First-principles data

Calculations on rock-salt VN in Fm-3m with optB88-vdW yield a spin moment per V atom of 0.00 μ_B. With SCAN, we obtain for lacunar spinel AlV4S8 in F-43m, #216 a spin moment per V atom of 1.14 μ_B. Calculations on CdI2-type VCl2 in P-3m1 with PBE+U yield a spin moment per V atom of 2.50 μ_B. Calculations on BaV6O11 in P63/mmc with r²SCAN+D4 yield a spin moment per V atom of 1.36 μ_B.